First-principles data

| Crystal | Symmetry | System | Method | Remark | Result |
|---|---|---|---|---|---|
| amorphous indium gallium zinc oxide with an atomic ratio of In:Ga:Zn = 1:1:2 | - | Zn atom (neighbours O at 1.92, 2.00 and 2.06 Å; H at 1.65 Å; nearest metal Zn at 2.81 Å; 1.65 Å from the defect) at an O vacancy holding one H (charge +1; as H on metal; the missing O was bonded to 1 In and 2 Zn; nearest metals Zn at 1.8 Å, In at 2.0 Å, Zn at 2.8 Å, Zn at 2.9 Å and Zn at 3.0 Å) | LAK ΔSCF on r2SCAN geometries | not checked against measurements; a learned potential made the glass; without the cell's charged background, about 0.2 eV higher per unit of positive charge | Zn 2p core-level binding energy shift relative to the Zn average in the defect-free film 0.37 eV |
| zinc-blende GaP | F-43m | Sn on P's site, charge -1, no free-carrier scattering, 1e20 defects/cm³ | PBEsol (partly with r2SCAN force constants) + T-matrix and Boltzmann transport | the same calculation in r2SCAN missed its lab check on dopants that give free carriers; the defect's scattering is probably a little low | mean phonon scattering rate at 0.5 THz due solely to defect-induced IFC changes 0.0057 ns⁻¹; mean phonon scattering rate at 1 THz due solely to defect-induced IFC changes 0.11 ns⁻¹; mean phonon scattering rate at 1.5 THz due solely to defect-induced IFC changes 0.85 ns⁻¹; mean phonon scattering rate at 2 THz due solely to defect-induced IFC changes 7.9 ns⁻¹; mean phonon scattering rate at 3 THz due solely to defect-induced IFC changes 57 ns⁻¹ |
| restructured, hydroxylated h-La2O3(0001) surface bearing OH, after uptake of 3.3 HF molecules per nm² | - | removal of one surface atom as LaF3(g), surface unit cell of 1.20 nm² | r2SCAN+rVV10 | not checked against measurements; a rebuilt layer, which a real surface needn't reach; an upper bound | ΔE_removal at the most favorable site found, with any ligands drawn from the surface 6.55 eV |
| diamond cubic Si | - | Au_Si defect, charge -1, atom: Si with 3 Si at 2.31 to 2.35 Å and 1 Au at 2.38 Å, 2.4 Å from the defect | PBEsol ΔSCF on r2SCAN geometries | such values missed their lab check; the ground state's spin is unsure; one k-point can split like atoms by about 0.3 eV; the frozen core may make Si's shifts 10 to 20% too large | Si 2p core-level binding energy shift from the defect-free crystal -0.74 eV |